First-principles data

Q: What does perturbation theory for phonon-assisted absorption (PBEsol, moved to r²SCAN's band edges) give for SrPb(BO3)2 [R-3]?
A: The indirect (phonon-assisted) absorption coefficient 0.2 eV above the bandgap at 300 K is 1360.2 per cm and the indirect (phonon-assisted) absorption coefficient 0.2 eV above the bandgap at 10 K is 756.8 per cm.